Simulation summary

Q: What does HSE06 give for the Ti_{Al}–Ca_{Al} pair in wurtzite aluminum nitride (space group P6_3mc) (charge -1, spin 1/2, about Cs symmetry, nucleus: N with 3 Al at 1.86 to 1.87 Å and 1 Ti at 2.05 Å, 2.05 Å from the atom with the most spin)?
A: The ¹⁴N Fermi contact hyperfine constant is -2.95 MHz, the ¹⁴N anisotropic hyperfine constant b (A∥ = a + 2b) is 1.27 MHz, the Voronoi spin population of the atom is 0.029 electrons, the s contribution to the site's PAW-sphere spin magnetisation is -0.001 electrons and the site-projected net spin of p character (PAW sphere) is 0.003 electrons.